Computed values

the reaction SiClN(C(CH3)(NCH3))(CH3)* → Me-amd* + SiCl* on Ni-terminated δ-Ni2Si(100) (axes b < a < c), Me-amd: N,N'-dimethylacetamidinate by RPBE//rev-vdW-DF2 (remark: not checked against measurements) -> reaction energy (each species adsorbed separately) 0.08 eV
ZrO2 (Pca2₁) doped with Ge at 6.25% of the cation sublattice, coherent with the (001) plane of the polar phase at -3% biaxial strain, in its own most stable orientation, one SQS supercell (Zr30Ge2O64) by GGA-PBEsol (remark: not checked against measurements) -> shortest edge of the pseudocubic cell 4.882 Å, middle edge of the pseudocubic cell 5.121 Å, longest edge of the pseudocubic cell 5.326 Å
polar orthorhombic (Pca21) HfO2 with Y on 3.12% of the cation sites, Sc on 3.12% of the cation sites and compensating vacancies on 1.56% of the O sites, stress-free, one quasi-random Hf30YScO63 cell, uniform polarization reversal with oxygen crossing the cation planes, through Pbcm by r²SCAN+rVV10 -> mean travel of the anions relative to the cations 0.701 Å, effective charge of an anion over its travel -2.03 e
SiOCH, modeled as methylated amorphous SiO2 with 2.8 Si-CH3 and 1.4 OH per nm², SiH4 adsorbed, 1.45 nm² slab cell, gas phase at 10 Pa by transition-state theory on HSE06-D3(BJ)//r²SCAN+rVV10 (remark: not checked against measurements; one patch of a glass that a learned potential made; the slab may have a lower form) -> log10 of the equilibrium fractional coverage by the intact molecule, ignoring reactions (250 °C) -6.5
gas-phase dissociation ReO(OMe)⁻ → Re(OMe)⁻ + O by ωB97M-V//ωB97X-D3(BJ) (remark: not checked against measurements) -> dissociation energy at 0 K 7.62 eV
NiSi (space group Pnma), randomly distributed substitutional B on Si sites, 24% of Si sites, equivalent to 12.0 per 100 total lattice sites by GGA-PBEsol (remark: a cell changed shape, which a film might not allow) -> root-mean-square displacement of the atoms from their lattice sites 0.16 Å, largest principal strain against the perfect crystal at equal volume (in any cell, uncertain by up to 2 points) 5.9 %
bare Cu(111) versus amorphous HfO2 with 6.7 OH per nm², initial uptake of bis(cyclopentadienyl)dimethylhafnium after the inhibitor bis(dimethylamino)dimethylsilane (100 Pa; a full layer wherever it stays), precursor at 10 Pa by transition-state theory on r²SCAN+rVV10 (no better than guessing on published processes) (remark: this method missed its lab check on sticking probabilities; first steps on ideal surfaces, not a film's selectivity; one patch of a glass that a learned potential made; the limits are for a further step that takes 1 s or no time; this approach missed its lab check on selectivity; uptake on Cu(111) may be too high; uptake on HfO2 is rough) -> lower limit of log10 of the uptake rate on Cu(111) over that on HfO2 (150 °C) 17.0, lower limit of log10 of the uptake rate on Cu(111) over that on HfO2 (250 °C) 12.6, lower limit of log10 of the uptake rate on Cu(111) over that on HfO2 (350 °C) 10.7, upper limit of log10 of the uptake rate on Cu(111) over that on HfO2 (150 °C) 21.7, upper limit of log10 of the uptake rate on Cu(111) over that on HfO2 (250 °C) 17.7, upper limit of log10 of the uptake rate on Cu(111) over that on HfO2 (350 °C) 15.0
fivefold site of ScF3(100), reaction Sc(OCH3)* + F* + Si(CH3)3(OCH3)(g) → Sc(OCH3)2* + SiF(CH3)3(g) at a top Sc atom (originally bonded to 5 F), in-plane supercell area: 1.62 nm2 by HSE06-D3(BJ)//r²SCAN+rVV10 (remark: not checked against measurements) -> reaction energy of the ligand's uptake 0.06 eV